First-principles data

crystal & system & theory & mean atomic charge of Al from Bader analysis [e] & mean atomic charge of Zn from Bader analysis [e] & mean atomic charge of Ge from Bader analysis [e] & mean atomic charge of N from Bader analysis [e] \\
\hline
wurtzite-type AlN with zinc substituted on 4.17% and germanium on 4.17% of the cation sites & 0 GPa, Al₄₄Zn₂Ge₂N₄₈ quasirandom supercell, single configuration & r2SCAN+rVV10 & 2.50 & 1.09 & 2.07 & -2.42 \\